Re in P63/mmc, Cd migration by the vacancy mechanism, on Re's site, paired with a vacancy of Re
functional: RPBE on r²SCAN geometries
remark: the same calculation in r2SCAN missed its lab check on differences between solutes
activation energy of diffusion with equilibrium vacancies: 4.48 eV
activation energy of diffusion at a fixed vacancy concentration: 1.35 eV

Hf-doped rutile GeO2 (P42/mnm) with 4.17% of the Ge sites substituted (1.5×10²¹ cm⁻³), periodic array of neutral dopants, at the undoped r2SCAN lattice, no spin-orbit coupling
functional: TASK on r²SCAN geometries
remark: the same calculation in HSE06 missed its lab check
calculated change in the band gap on doping (between the host-like band edges): 0.220 eV

Al replacing Si at the NiSi2(111)/TiN(111) coincidence interface (Si-terminated NiSi2, Ti-terminated TiN), substituting for Si 2.4 Å from the interface plane, one solute atom per 0.88 nm², matched at 7:12 surface cells, rotated by 10.9°, TiN strained by -2.8% and -2.8%
functional: r2SCAN meta-GGA
remark: not checked against measurements; an idealized interface, with no sites tried inside the TiN; the solute relaxes over 1 Å off that site
segregation energy from a substitutional site in bulk NiSi2 (negative if bound): 0.68 eV

slab model of the orthorhombic Pca21 HfO2 (001) surface (free-standing, 6 cation layers), polar axis c, with 3 H2O taken up on each face per 26 Å² cell, faces named by its polarization as cut
functional: r²SCAN on r²SCAN+rVV10 geometries
remark: not checked against measurements; the film left that phase as it relaxed, and what it became depends on the search; some molecules are loosely bound and turn easily; sensitive to the arrangement of H
vacuum level at the polarization's positive face minus that at its negative face: 0.88 eV

bare (111)-oriented iridium surface, O atom (bonded to C; O-C 1.14 Å; one of 2 alike) of intact adsorbed dicobalt hexacarbonyl tert-butylacetylene, coverage 0.63 per nm²
functional: r²SCAN on r²SCAN+rVV10 geometries
remark: partly dissociated, with a bond stretched by over 18%; at best metastable, as a reacted form is lower
Bader charge of O (ground state): -1.12 e
range of the initial-state O 1s shifts over the like atoms (highest less lowest): 0.07 eV

monoclinic Ga2O3, complex of the O self-interstitial and Sn replacing Ga, charge 0, spin 1/2, on the Ga site with 6 O at a mean 2.00 Å, about C1 symmetry, nucleus: O with 2 Ga at 2.01 to 2.22 Å, 2 O at 2.11 to 2.15 Å and 1 Sn at 2.20 Å, part of the defect and with the most spin
functional: r²SCAN on HSE06 geometries
remark: this charge is never the stable one
quadrupole coupling eQVzz/h of ¹⁷O: -8.61 MHz
net spin on the atom (in its Voronoi cell): 0.611 electrons

Ca+Si co-substituted rocksalt Al0.75Sc0.25N (cation-site fractions: 4.17% Ca, 4.17% Si), stress-free, one quasi-random Al32Sc12Si2Ca2N48 cell
functional: DFT (PBEsol)
remark: not checked against measurements
lattice constant a: 4.199 Å

SiH3SiH2(ads) on C54-TiSi2(111) (Si-term., 5.9 I/nm² preadsorbed), 1.36 nm² cell
functional: rev-vdW-DF2
remark: the layer rearranges into a higher form than its reference, and a lower one may exist; the layer has a lower arrangement that the search missed
net Bader charge on the adsorbate: 0.11 e
work function change on adsorption: 0.02 eV
highest harmonic wavenumber of the adsorbate: 2200 cm-1

AlN:Zn,Sn (4.17 and 4.17 cat%, respectively), layered hexagonal structure with the layers fixed flat, stress-free, one quasi-random Al44Zn2Sn2N48 cell
functional: r2SCAN meta-GGA
remark: not checked against measurements
lattice constant a: 3.311 Å
lattice constant c: 4.212 Å

indium in fcc copper at the (111)/(-1-15)[1-10] asymmetric tilt boundary (Σ = 9), one solute atom per 1.00 nm²
functional: RPBE
remark: only its sign in r2SCAN was checked against measurements
Rice-Wang change in the work of separation per solute atom (negative if embrittling) (solute at its most stable site on either fracture surface): -0.51 eV

BN in F-43m, antisite N on the B sublattice, net spin 1 μB at charge -1 and 0 μB at charge -2, in a metastable form at charge -1
functional: HISS
remark: such barriers missed their lab check, and real ones can be far lower
classical capture barrier from the configuration-coordinate curves (electron capture at charge -1): 0.07 eV
Marcus capture barrier (electron capture at charge -1): 0.12 eV

sphalerite-type ZnS(110) carrying one H2S per surface Zn atom, one in three dissociated to SH and H, reaction S-H* + SiH3(NiPr2) → S-SiH3* + HNiPr2 (first ligand exchange), 1.22 nm² cell
functional: rev-vdW-DF2//r²SCAN+rVV10
remark: not checked against measurements; the reference surface relaxed to a lower form
adsorption energy before reaction (negative if bound): -0.43 eV
reaction energy (from the separated reactants to the separated products): 0.55 eV
reaction energy (from the separated reactants to the separated products, at the best site found): -0.39 eV
reaction energy (from the separated reactants to the adsorbed products, before desorption): -0.57 eV
desorption energy of the gaseous product: 1.12 eV

[V(NH3)(H2O)5]³⁺(aq) ⇌ [V(NH3)(OH)(H2O)4]²⁺(aq) + H⁺(aq)
functional: ωB97M-V/C-PCM//B3LYP-D4 with no outer waters and a literature proton hydration energy
remark: the same calculation in ωB97M-V/SMD missed its lab check
pKa at 25 °C: -13.5

bond-breaking step CH3OH* → CH3O* + hydrogen adatom on molybdenum (321) with a preadsorbed (CH3)3CN density of 3.0 nm⁻², 1.67 nm² cell
functional: r²SCAN+rVV10//rev-vdW-DF2
remark: the same calculation in rev-vdW-DF2 missed its lab check on clean surfaces' barriers; the layer has a lower arrangement that the search missed; the search may have missed a lower arrangement of the layer; the clean surface's cell may differ in width
energy of the transition state less that on the clean surface, both relative to the gas: 0.15 eV

HfO4Zr in Pc, complex of Ga replacing Hf and Al replacing Zr, polar orthorhombic phase, Hf and Zr in alternate (001) planes, charge -1, spin 1/2, about C1 symmetry, nucleus: O with 1 Al at 1.95 Å and 1 Zr at 2.42 Å, with the most spin
functional: PBEsol on HSE06 geometries
remark: this charge is never the stable one
isotropic ¹⁷O hyperfine coupling a: -29.8 MHz
axial ¹⁷O hyperfine coupling b (A∥ = a + 2b): -102 MHz
quadrupole coupling eQVzz/h of ¹⁷O: -10.1 MHz
net spin on the atom (in its Voronoi cell): 0.689 electrons

amorphous Ga-Zn-O with Ga:Zn = 1:5, Zn atom (bonded to 4 O at 1.94 to 2.06 Å) (the higher in coupling of 2 such), defect-free, quenched sample 4
functional: HSE06 on r²SCAN geometries
remark: such values missed their lab check; a learned potential made the glass; the sign means little, as η is near 1
quadrupole coupling C_Q of ⁶⁷Zn: -17.6 MHz